At the rev-vdW-DF2 level, Mo(CH2CCH2) adsorbed on Mo(321) shows a d<sub>min</sub>(Mo_ads-Mo_surf) of 2.38 Å, a smallest bond length between C of the adsorbate and Mo of the surface of 2.19 Å, a smallest bond length between H of the adsorbate and Mo of the surface of 2.16 Å, a longest intra-adsorbate C-H bond length of 1.14 Å, a d<sub>max</sub>(C-C) within the adsorbate of 1.49 Å and a Mo-C bond length of the adsorbed species of 2.45 Å.